With DFT-HSE06, we obtain for a substitutional nitrogen impurity at the oxygen site in Ba₂LaNbO₆ (C2/m, #12) (on the 8j site with fractional coordinates 0.04, 0.27, 0.32) (remark: further charges may be stable) a transition level above valence band (+3/+2) of 1.73 eV, a transition level below conduction band (+3/+2) of 2.85 eV, a transition level above valence band (+2/+1) of 1.82 eV, a transition level below conduction band (+2/+1) of 2.77 eV, a transition level above valence band (+1/-1) of 2.07 eV and a transition level below conduction band (+1/-1) of 2.51 eV.
With DFT-HSE06, we obtain for Ba₃Sb₄O (011) (P2₁/c, #14) (terminated by Sb over Sb, from the bulk band edges) an ionization potential of 4.55 eV.
Calculations on the neutral bismuth vacancy in Ag₃BiCd₂O₆ (C2/m, #12) (Bi-rich chemical potentials) with DFT-r2SCAN yield a unrelaxed formation energy of 10.45 eV.
With DFT-HSE06, we obtain for the (102) surface of Ba2CuF6 (I4/mmm) (ending in half a plane of F over Ba, from the bulk band edges) an ionization potential of 7.03 eV.